Compound	Case	Functional	Remark	Result
O interstitial at the Σ5 (310)[001] symmetric tilt grain boundary in CsCl-type IrAl	most stable site, solute coverage of 1 atom per 0.85 nm²	r²SCAN	-	closest O-Al separation at the solute atom 1.77 Å; Bader charge of the O solute -1.74 e; V_Vor(O solute) 11.4 Å³
interstitial O at the coincidence interface of Al3Sc(111) with two sheets of graphene	most stable site, one solute atom per 0.87 nm², matched at 3:16 surface cells, rotated by 30°, graphene strained by 1.8% and 1.8%	r2SCAN+rVV10	an idealized interface, with no sites tried inside the graphene	closest O-Al separation at the solute atom 1.82 Å; closest O-Sc separation at the solute atom 2.03 Å; Bader charge of the O solute -1.70 e; V_Vor(O solute) 14.1 Å³
interstitial O at the metastable form of the Σ5 (310)[001] symmetric tilt grain boundary in θ-CuAl2	most stable site, one solute atom per 0.91 nm²	r²SCAN	a lower structure may exist	closest O-Al separation at the solute atom 1.91 Å; Bader charge of the O solute -1.90 e; V_Vor(O solute) 11.9 Å³